Calculated properties

formula, space group, theory, remark, formation energy [eV per atom], measured
Y3ScO6, R-3, LAK, -, -3.94, -
Ta₂W₄CN₅, P3m1, LDA, doubtful: it includes the strain energy of another functional's geometry, -0.87, -
Sc2InAl2N5, Imm2, optPBE-vdW, doubtful: it includes the strain energy of another functional's geometry, -1.22, -
Zr₃Ti₂Al₃, C2, rMS-RPBEl, doubtful: it includes the strain energy of another functional's geometry, -0.31, -
cobalt monoaluminide, P3m1, r2SCAN+rVV10, doubtful: it includes the strain energy of another functional's geometry, -0.09, CoAl (Pm-3m): formation enthalpy = -108 kJ/mol
NbVMoSi₂, Cmmm, vdW-DF, doubtful: it includes the strain energy of another functional's geometry, -0.32, -
CrRu₂, C2/m, LDA, doubtful: it includes the strain energy of another functional's geometry, 0.06, -
MgHg₂Te₃, Imm2, PBEsol, -, -0.36, -
In₄Te₃S, Fmm2, PET-MAD-S 1.6 (machine-learned potential), -, -0.43, -
Mg3CdZnS3Se2, Cm, HSE06, -, -1.23, -
Ca₄As₇P, Cm, r²SCAN, -, -0.86, -
Cs₂KMoBr₆, Fm3̄m, MACE-MPA-0+D3(BJ) (machine-learned potential), -, -1.57, -